1. MnFeSSe, isolated sheet, +2.4% in-plane uniaxial strain perpendicular to the shortest lattice vector, other dimensions fixed: SevenNet-0 (machine-learned potential) strain energy 1.647 meV/atom, in-plane uniaxial stress (+ tensile, − compressive) 0.693 N/m
2. Ga₄TeSe₂S (space group #160), (0001) in-plane biaxial strain of +2.4%, no out-of-plane cell relaxation: CHGNet 0.3.0+D3(BJ) (machine-learned potential) strain energy 4.625 meV/atom, direction-averaged in-plane stress σ_ip (positive for tension) 1.399 GPa